Calculations on the (100) surface of Ba2TaAs3 [Cmcm] (6.4 Å film) with HISS yield a calculated energy gap of 0.00 eV.

With HSE03+SOC, we obtain for Zr4Ta2Si5 [C2/m] a calculated energy gap of 0.00 eV.

Calculations on a 2D sheet of BiSe₂ [No. 12] (3 layers) with HSEsol+SOC yield a calculated energy gap of 0.80 eV.

With PBEsol+SOC, we obtain for the MnTiV₂(100) surface [No. 71] (4.4 Å film) (remark: doubtful) a calculated energy gap of 0.00 eV.

With r2SCAN+SOC, we obtain for the (110) surface of HfNb2Mo [P4/mmm] (6.8 Å film) a calculated energy gap of 0.00 eV.

Calculations on the (110) surface of V2Cr2GaSe8 [Imm2] (15.1 Å film) with HSEsol yield a calculated energy gap of 1.10 eV.

Calculations on the AlPt₈(100) surface [No. 139] (12.4 Å film) with r²SCAN yield a calculated energy gap of 0.00 eV.

With HSE, we obtain for the BiPt₂Sn(112̄0) surface [No. 187] (6.4 Å film) a calculated energy gap of 0.00 eV.

With HSE, we obtain for AsPZr₃ [No. 63] a calculated energy gap of 0.00 eV.

With optB88-vdW, we obtain for Sc3Ru2PdIn3 [P-62m] a calculated energy gap of 0.00 eV.

Calculations on the AuPt₃Zn₄(110) surface [No. 123] (6.0 Å film) with GGA-PBEsol yield a calculated energy gap of 0.00 eV.

With HSE, we obtain for a (001)-cut slab of GeLa₄Sb (about 9 Å thick (on the ordered crystal's own axes), with P for the outermost Sb) a calculated energy gap of 0.00 eV.